First-principles data

1. greenockite (CdS), tin substitutional on sulfur, under the most favourable growth conditions for the dopant, Δμ_Sn = 0 eV and Δμ_S = -1.57 eV relative to the elemental phases: r²SCAN+rVV10 with HSE06 band edges (remark: an unsure finite-size correction; not checked against measurements) formation energy at the VBM for charge state +3 -0.56 eV
2. monoclinic HfO4Zr (P2_1), boron substitutional on zirconium, ordered alloy, B and Zr chemical potentials of 0 and 0 eV, respectively, referenced to the pure elements: r²SCAN with HSE06 band edges + a polaron self-interaction correction (remark: not checked against measurements) formation energy at the VBM for charge state 0 7.31 eV
3. sinoite (N2OSi2), arsenic substitutional on nitrogen, under the most favourable growth conditions for the dopant, Δμ_As = -0.09 eV and Δμ_N = -2.18 eV relative to the elemental phases: r²SCAN with HSE06 band edges (remark: not converged with the cell's size; not checked against measurements) formation energy at the VBM for charge state +1 1.99 eV, formation energy at the VBM for charge state 0 3.01 eV, formation energy at the VBM for charge state -1 9.09 eV, formation energy at the VBM for charge state -2 14.19 eV, formation energy for E_F in the middle of the band gap 3.01 eV
4. tungstenite (S2W) (P6_3/mmc), nickel substitutional on tungsten, under the most favourable growth conditions for the dopant, Δμ_Ni = -0.71 eV and Δμ_W = -2.04 eV relative to the elemental phases: r²SCAN+rVV10 with HSE06 band edges (remark: a lower state may be missing; not checked against measurements) formation energy at the VBM for charge state -1 3.81 eV, formation energy at the VBM for charge state -2 5.16 eV, formation energy for E_F in the middle of the band gap 3.02 eV